PBEsol on r2SCAN geometries gives Bi_Ti in N1 Ti2 (P4_2/mnm) (chemical potentials bounded by the elemental phases or spontaneous vacancy formation, competing compounds not considered) (remark: not checked against measurements) a heat of solution of bulk bismuth at the Ti-rich limit of 5.36 eV and a heat of solution of bulk bismuth at the N-rich limit of 3.15 eV.

r²SCAN gives Pd hopping between interstitial positions in cubic Y2O3 (path: the lowest for long-range travel, charge 0) (remark: a rival form or path lies close; not checked against measurements) an Em(ΔV/V0 = -1.5%, hydrostatic strain) of 0.367 eV, an Em(ΔV/V0 = +1.5%, hydrostatic strain) of 0.473 eV, a diffusion barrier with -2% equibiaxial strain applied in the (001) plane (most favourable orientation) of 0.315 eV, an activation energy for migration in the most favorable orientation, uniaxially stressed along [110] to -1% strain of 0.428 eV and an activation energy for migration in the most favorable orientation, uniaxially stressed along [110] to +1% strain of 0.467 eV.

RPBE on rescaled r2SCAN geometries gives a single N atom inserted into amorphous W4N (avg. over cells, lowest-energy site occupancy 1/2, equilibrium with N2 (ideal gas)) (remark: not checked against measurements; the glass itself settled at a site, which makes this unsure; a learned potential made the glass) a log10 of the gas pressure in bar at 25 °C of -19.4, a log10 of the gas pressure in bar at 100 °C of -13.6 and a log10 of the gas pressure in bar at 400 °C of -3.5.

rev-vdW-DF2//r2SCAN+rVV10 predicts that F-covered ZrN(100) at a coverage of 14.3 F atoms/nm², starting from the clean surface (in-plane supercell area: 0.84 nm2) (remark: a rebuilt layer, which a real surface needn't reach; the slab may be too thin) has a WF of 6.09 eV and a ΔΦ relative to the unmodified surface of 3.36 eV.

transition-state theory with Eckart tunneling on CCSD(T)//ωB97X-D3(BJ) predicts that the ligand-exchange pathway from SiCl2(CH3)2 + Al(CH3)3 to SiCl(CH3)3 + Al(CH3)2Cl in the gas phase (remark: not checked against measurements) has a decadic logarithm of the reaction rate constant in cm³ per molecule per second at 100 °C in the high-pressure limit of -29.4, a decadic logarithm of the reaction rate constant in cm³ per molecule per second at 200 °C in the high-pressure limit of -26.5, a decadic logarithm of the reaction rate constant in cm³ per molecule per second at 300 °C in the high-pressure limit of -24.6 and a decadic logarithm of the reaction rate constant in cm³ per molecule per second at 400 °C in the high-pressure limit of -23.2.

HSE06 (partly with r2SCAN force constants) + T-matrix gives nitrogen vacancies in c-BN (charge state +3) (remark: not checked against measurements; the defect's scattering is probably a little low; a charged defect's resonance can depend on the cell's size; a lower structure may have been missed; this charge state may not be the stable one) a first (lowest) phonon-scattering resonance frequency, from phase shifts, whether sharp or broad of 13 THz.

harmonic transition-state theory on r2SCAN+rVV10//rev-vdW-DF2 gives the reaction MoCp2Cl2* → Mo(cyclo[CCHCHCHCH])CpCl2* + H* on Mo(110) precovered with 3.4 C2H5 per nm² (periodic surface cell of 1.75 square nanometres) (remark: the same calculation in rev-vdW-DF2 missed its lab check on clean surfaces' barriers; any barrier to entering the layer is left out; may be too fast, as any rise to the separated fragments isn't counted; further bonds break past the saddle) a log10 of the reactive sticking coefficient at 300 °C, neglecting site blocking by the layer of 0.0.

r2SCAN ΔSCF on r2SCAN+rVV10 geometries predicts that an O atom (bonded to H and C, and to W of the surface) of intact adsorbed CF3COOH on adsorbate-free W (110) facet (areal coverage of 0.88 per square nanometer) (remark: its lab check passed, but had no case like this) has a BE(O 1s) relative to the Fermi edge with single-line experimental calibration of 533.52 eV.

HSE predicts that the N_O defect near the Al2O3-on-GaN(0001) interface (1.1 Å into the amorphous Al2O3 from interface 1, the Ga face, (0001), of GaN against Al2O3, at a site bonded to 2 Al + 1 Ga, Fermi level at the VBM of GaN, against N2 molecules and O2 molecules) (remark: one site in one model; includes a wider rearrangement of the stack; its depth differs with its charge; not checked against measurements) has a ΔEf, charge state +2 of 4.19 eV and a ΔEf, charge state +1 of 5.14 eV.

r2SCAN+rVV10 predicts that one HF molecule in vitreous As2Se3 (at the bottleneck of one simulation cell, centered 2.06 Å from the nearest atom of the unperturbed glass, shortest guest–host contact H···Se 2.03 Å) (remark: a learned potential made the glass; a lower path may be missing) has a jump length across the barrier of 3.6 Å, a largest net host-atom displacement for the hop across the barrier of 1.0 Å, a single-jump Ea from the less stable side (coarser settings) of 0.20 eV and a migration energy Em for that individual jump from its deeper side, computed with coarser settings of 0.58 eV.

harmonic transition-state theory on rev-vdW-DF2 gives the reaction Si3H8* + Cl* → SiH3SiH2SiH2* + HCl* on Ni-terminated δ-Ni2Si(100) (axes b < a < c) precovered with 5.7 Cl per nm² (1.05 nm² cell) (remark: this method missed its lab check on clean surfaces' barriers; an adsorbed state may be short-lived; it may split as it lands; the barrier may be too high, as the path starts above the reactants' lowest state; the layer rearranges into a higher form than its reference, and a lower one may exist; close to its periodic image, so may depend on the cell's size) a log₁₀(k1/s⁻¹), forward step, per site with θ = 1 for each adsorbed reactant, T = 200 °C of -4.1, a log₁₀(k1/s⁻¹), forward step, per site with θ = 1 for each adsorbed reactant, T = 300 °C of -1.2 and a log₁₀(k1/s⁻¹), forward step, per site with θ = 1 for each adsorbed reactant, T = 400 °C of 0.8.

r²SCAN predicts that Cu1 Pd1 (Pm-3m) (tensile axis ∥ [111], all other σij = 0) (remark: not checked against measurements; approximate; only a few wavevectors were tested) has a σ_true at first loss of stability (by phonon softening) of 12.4 GPa and a nominal tensile strain at the onset of instability of 7.8 %.

LAK on r2SCAN geometries gives anatase TiO2 (I41/amd) with Cl on 1.56% of the O sites (9.1×10²⁰ cm⁻³) (periodic array of neutral dopants, at the undoped r2SCAN lattice, site symmetry m, no spin-orbit coupling) (remark: the same calculation in HSE06 missed its lab check; another form is close in energy, and other methods may prefer it) a Drude effective mass of the dopant-free host with as many conduction electrons, modelled with rigid bands of 0.905 mₑ and a bare plasma energy for the same number of electrons in the rigid bands of the undoped host of 1.18 eV.

r2SCAN-D4//ωB97X-D3(BJ) gives the gas-phase ion-pair formation e⁻ + Rh(NMe2)2 → Rh(NMe2)⁻ + NMe2⁺ (rearranged) + e⁻ (remark: not checked against measurements) a thermochemical threshold Eth(0 K) of 7.97 eV.

r²SCAN gives an O atom (bonded to 3 In and 1 Ga; 3.38 Å from the defect) at interstitial H (charge -1; as a hydroxyl; nearest metals In at 2.1 Å, In at 2.4 Å, In at 2.4 Å, In at 2.7 Å and In at 2.8 Å) in amorphous In-Ga oxide (In:Ga = 2:1) (remark: not checked against measurements; a learned potential made the glass; the structure isn't a minimum in HSE06; it may ionize in a larger cell; metals trap two of the electrons, and in HSE06 such forms are almost never as stable as charge +1; without the cell's charged background, about 0.2 eV higher per unit of positive charge; with the core hole its sign may differ) an initial-state O 1s binding energy relative to the average for oxygen in the defect-free film of 0.32 eV and an initial-state contribution to the O 1s binding energy shift, referenced to the same atom with no defect present of -0.02 eV.

rev-vdW-DF2 predicts that atomic I adsorbed on Si-terminated NiSi2(111) precovered with 5.2 CH2CHCH2 per nm² (1.15 nm² cell) (remark: this method missed its lab check on clean surfaces; the surface itself rearranges; the layer has a lower arrangement that the search missed; the search may have missed a lower arrangement of the layer) has an adsorption energy, with more negative values meaning stronger binding of -2.16 eV and a ΔE_ads relative to the clean surface (positive = weaker adsorption) of 0.36 eV.

r2SCAN+rVV10//rev-vdW-DF2 gives HCHO on the hfac-covered Ru(0001) surface (1.3 hfac nm⁻²) (1.59 nm² cell, hfac: hexafluoroacetylacetonate) (remark: the same calculation in rev-vdW-DF2 missed its lab check on clean surfaces; the clean surface's cell may differ in width) a ΔE_ads relative to the clean surface (positive = weaker adsorption) of -0.05 eV.

B2GP-PLYP-D3(BJ)//ωB97X-D3(BJ) gives the gas-phase dissociative ionization e⁻ + Hf(MeCp)(NMe2)2 → Hf(MeCp)(NMe2) + NMe2⁺ (rearranged) + 2 e⁻ (remark: not checked against measurements; a ground state's spin is unsure) a thermochemical threshold Eth(0 K) of 9.81 eV.

LC-ωPBE-D3(BJ)/SMD//B3LYP-D4 gives Si–O bond cleavage in the silicon oxynitride cluster model Si(NH2)(OH)2-OSiH3 by H2PO4⁻ in aqueous solution (plus 3 explicit H2O, etchant conc. 1 M, proceeding associatively) (remark: this method missed its lab check) a G_rel of the reactant complex (RC) at 25 °C, with the infinitely separated reactants set to zero of 10.3 kJ mol⁻¹, an activation free energy ΔG‡ from the isolated reactants to TS1 at 25 °C (H transfer with formation of the Si-O bond) of 25.0 kJ mol⁻¹, a Gibbs free energy of the intermediate (adduct) relative to the separated reactants at 25 °C of -38.5 kJ mol⁻¹, a Gibbs free energy of TS2 (Si–O bond cleavage with H transfer) relative to the separated reactants at 25 °C of 35.7 kJ mol⁻¹ and a Gibbs free energy of the product complex relative to the separated reactants at 25 °C of 23.6 kJ mol⁻¹.

r2SCAN+rVV10 gives polar orthorhombic (Pca21) ZrO2 with Lu on 6.25% of the cation sites and compensating vacancies on 1.56% of the O sites (clamped to the polar phase's (001) plane at 0% biaxial strain, in its own lowest orientation, one quasi-random Zr30Lu2O63 cell) an average effective coordination number of Lu of 6.3, an average bond length of Lu of 2.219 Å, an average effective coordination number of Zr of 6.7, an average bond length of Zr of 2.144 Å, an average effective coordination number of O of 3.4 and an average bond length of O of 2.146 Å.

HSE predicts that the (N_O–Hf_Al) defect complex in alpha-Al2O3 (R-3c) (charge +1, spin 1/2, about C1 symmetry, nucleus: O with 4 Al at 1.87 to 2.01 Å, 2.73 Å from the atom with the most spin) has a site-projected net spin of p character (PAW sphere) of 0.015 electrons.

r2SCAN-D4//ωB97X-D3(BJ) gives the pre-reaction complex of the gas-phase protolysis InCl3 + (CH3)3CNH2 → In((CH3)3CNH)Cl2 + HCl (multiplicity: singlet) (remark: not checked against measurements) an enthalpy at 298 K with respect to the infinitely separated reactants of -141.7 kJ mol⁻¹.

r²SCAN predicts that an O atom (bonded to 1 In, 1 Ga and 1 Zn; 3.60 Å from the defect) at interstitial H (charge -1; as a hydroxyl; nearest metals In at 2.7 Å, In at 2.9 Å, Ga at 3.1 Å, Ga at 3.2 Å and In at 3.2 Å) in amorphous In-Ga-Zn oxide (In:Ga:Zn = 1:2:1) (remark: not checked against measurements; a learned potential made the glass; metals trap two of the electrons, and in HSE06 such forms are almost never as stable as charge +1; includes a lasting rearrangement of the glass; without the cell's charged background, about 0.2 eV higher per unit of positive charge; with the core hole its sign may differ) has an initial-state O 1s binding energy relative to the average for oxygen in the defect-free film of -0.07 eV and an initial-state contribution to the O 1s binding energy shift, referenced to the same atom with no defect present of -0.07 eV.

ωB97M-V/C-PCM//B3LYP-D4 with no outer waters gives the reaction of [Ru(OH)4(H2O)2] with C2H2O4 in water to give [RuO(C2O4)(H2O)3] and 2 H2O (ligand, in any protonation state: oxalate) (remark: not checked against measurements, and ωB97M-V/SMD's mean absolute error on binding constants is 9.3 log units) a log K at 25 °C of 13.5.